| Crystal | Space group | Theory | Result |
|---|---|---|---|
| Cu3Ag | C2/m | r²SCAN | worst-axis resistivity scaling figure of merit ρ0 × λ 9.09 ×10⁻¹⁶ Ω m² |
| CdRhF5 | C2/c | r²SCAN | m*_DOS (electrons) 3.8 m0; NC (300 K) 1.8e+20 cm⁻³; energy separation to the next conduction band 0.44 eV; valence-band hole effective mass 5.3 m0; mh* (DOS) 13 m0; effective density of states for holes at room temperature 1.1e+21 cm⁻³ |